Compound	Case	Method	Remark	Result
isolated system of two neutral tin atoms	lowest-lying state found, central collision (b = 0), energy in the centre-of-mass frame	scalar-relativistic Hartree-Fock	not checked against measurements	distance of closest approach (at 1 eV) 2.224 Å; distance of closest approach (at 3 eV) 2.074 Å; distance of closest approach (at 10 eV) 1.811 Å; distance of closest approach (at 30 eV) 1.533 Å; distance of closest approach (at 100 eV) 1.243 Å; distance of closest approach (at 300 eV) 0.997 Å
amorphous In-Ga-Zn-O (In:Ga:Zn = 1:1:2)	In atom (bonded to 5 O at 2.08 to 2.13 Å), quenched structure 2, no defects	r2SCAN with semicore states	such values missed their lab check, which had only other elements; a learned potential made the glass	quadrupole coupling C_Q of ¹¹⁵In 327 MHz